SrMg4Ga2 (Cmmm), (100) surface, 11.3 Å film by DFT-LDA → work function φ 3.83 eV
Pb₂SnSSe₂ (P-3m1, trigonal) by r²SCAN → unit cell dimension a 4.284 Å, unit-cell parameter c 10.49 Å, ρ_calc 7.198 g/cm3, average distance from each atom to its closest neighbor 3.005 Å, minimum atomic pair distance r_min 2.997 Å
Bi12S23I (Cm) by DFT-LDA → largest local spin magnetic moment μ_spin 0.307 Bohr magnetons
Cu₃AsS₂Se₂ (Fmm2, orthorhombic), Sn_{As} center, 1 in 4 by r²SCAN → unit cell dimension a 7.610 Å, lattice parameter b 7.724 Å, unit-cell parameter c 10.87 Å, mean dopant-site bond length (CN = 4) 2.490 Å, relative variation of the volume per atom 1.285 %